Simulation summary

Task: estimate the PET-OMat-S (machine-learned potential) result for InHgBi2As2 (Pm).
Answer: volume 28.6 Å³ per atom

Q: What does PBEsol give for CaCo2Si2 (I4/mmm) (biaxially strained by -1.2% in the (001) plane)?
A: The volume is 14.3 Å³ per atom.

Task: estimate the r2SCAN+SOC result for NbWCN (Amm2).
Answer: volume 10.7 Å³ per atom

Q: What does GFN1-xTB (tight binding) give for MgBi2Te4 (R-3m)?
A: The volume is 27.2 Å³ per atom.